Relaxed structures from a DFT study of the etch step HCl(g) → Cl (on 1 Y) + H (on 1 O) (HCl splitting its H-Cl bond, starting over Y and O) on fluorinated bixbyite Y2O3(111), with 9.3 F per nm²

They can include metastable forms and reference structures, such as a clean host or a free molecule. Learned potentials proposed many of the starting structures, and made any amorphous part.

A slab (ClF18HO63Y48), relaxed in r2SCAN+rVV10 with the first 40 atoms held:
131
Lattice="14.9658 0 0 -7.4829 12.9608 0 0 0 25" pbc="T T F"
O -0.028 6.558 6
O -1.793 9.699 6
O 1.81 9.658 6.001
O 3.585 6.307 6.317
O -3.818 6.697 6.316
O 0.222 12.912 6.317
O 9.199 3.11 6.449
O 7.665 6.412 6.45
O 10.955 0.029 6.457
O 5.573 3.434 6.451
O 2.027 3.454 6.459
O 9.457 9.473 6.458
Y -0.003 8.639 6.75
Y 7.278 2.026 6.811
Y 9.565 5.29 6.811
Y 5.596 5.64 6.811
Y -1.866 5.791 6.893
Y 3.394 8.45 6.894
Y -1.538 11.675 6.894
Y 11.103 2.109 7.04
Y 3.754 2.286 7.041
Y 1.62 5.534 7.039
Y 7.582 8.562 7.041
Y -3.504 8.785 7.039
Y 1.873 11.597 7.039
Y 0.318 2.337 7.259
Y -5.621 11.512 7.259
Y 5.294 12.068 7.259
O 1.976 0.774 7.368
O 13.301 1.325 7.368
O 7.161 10.857 7.368
O 5.379 0.816 7.641
O 11.563 4.25 7.64
O 5.496 7.889 7.642
O -0.355 4.382 7.806
O 3.86 10.463 7.806
O -3.515 11.071 7.805
O -1.696 7.598 8.076
O 1.743 7.694 8.076
O -0.058 10.624 8.076
O 7.542 2.292 8.984
O 5.669 5.31 8.973
O 9.227 5.401 8.979
O 11.058 1.895 9.202
O 3.568 2.448 9.219
O 7.796 8.621 9.209
O 2.056 12.119 9.33
O 0.315 2.213 9.427
O 1.978 5.155 9.354
O -4.034 8.647 9.354
O -5.743 11.55 9.42
O 5.404 12.136 9.418
Y 13.176 1.357 9.847
Y 11.031 4.186 9.822
Y 5.816 7.448 9.822
Y 7.197 10.736 9.837
Y 2.058 0.869 9.859
Y 5.586 1.322 9.923
Y 0.022 4.36 10.026
Y -3.71 10.759 9.998
Y 3.69 10.787 9.989
Y 9.123 1.188 10.103
Y 3.933 4.467 10.141
Y 9.363 7.302 10.131
Y 7.481 4.317 10.153
Y 1.85 7.306 10.198
Y -2.099 7.695 10.2
Y 0.24 10.917 10.182
O -3.532 12.903 10.619
O 7.268 0.031 10.724
O -1.978 3.48 10.678
O -0.193 6.532 10.711
O 1.925 9.547 10.691
O 5.459 9.512 10.665
O -1.726 9.843 10.69
F 7.479 12.955 10.67
O 11.288 6.224 10.841
O 3.911 6.673 10.826
O 5.674 3.303 10.902
O 9.342 3.311 10.948
O 7.421 6.417 10.959
O 12.948 1.008 12.132
O 1.863 1.193 12.208
O 7.578 10.721 12.17
O -3.927 10.686 12.316
O 3.773 11.028 12.286
O 9.451 0.946 12.358
O 0.17 4.196 12.356
O 3.554 4.274 12.407
O 9.382 7.725 12.372
O 5.595 1.132 12.488
O 1.818 7.506 12.477
O -1.954 7.662 12.514
O 0.102 10.844 12.496
F 5.666 7.584 12.609
O 7.485 4.284 12.681
F 11.186 4.268 12.667
Y 3.741 0.033 12.821
Y 5.613 9.826 12.822
Y 0.018 0.018 12.865
Y -1.783 3.177 12.863
Y 1.909 9.707 12.946
Y -1.839 9.799 12.936
Y 7.413 0.021 12.954
Y 5.535 3.232 13.047
Y 3.642 6.438 13.02
Y -0.052 6.468 12.959
Y -3.741 6.572 13.029
Y 9.282 3.133 13.085
Y 7.551 6.427 13.09
Y 11.239 0.015 13.253
Y 9.324 9.753 13.261
Y 1.839 3.202 13.471
F -1.867 5.321 13.905
F 3.818 8.738 13.9
F 5.508 5.484 14.046
F -0.004 8.663 14.022
F -1.987 11.853 13.964
F 5.748 11.859 14.003
F -5.719 11.969 14.023
O -0.277 1.913 14.071
F 3.745 2.055 14.075
F 11.273 2.154 14.108
F 1.835 5.5 14.115
F 9.43 5.517 14.09
F 7.424 8.705 14.106
F 7.614 2.004 14.154
F -3.843 8.657 14.229
F 2.039 11.819 14.22
H -0.006 2.1 14.995
Cl 1.508 3.102 16.078
